- RhTe2 (space group Pa-3, no. 205), As atom occupying a Te lattice site, 1-in-16 replacement: r2SCAN meta-GGA substitution energy -0.10 eV
- M'-YTaO4 (space group P2/c, no. 13), Cl atom occupying an O lattice site (4-fold site), 1-in-16 replacement: GGA-PBE substitution energy 5.16 eV
- ordered Ta0.5Nb0.5Al3 (space group Cmmm, no. 65), Zr atom occupying a Nb lattice site, 1-in-4 doping, with -0.75% equibiaxial strain parallel to (010), a {001} plane of the underlying tetragonal lattice: MACE-MPA-0 (machine-learned potential) substitution energy -0.01 eV
- zinc blende CdTe (space group F-43m, no. 216), As atom occupying a Te lattice site, 1-in-16 replacement: GGA-PBEsol substitution energy 1.35 eV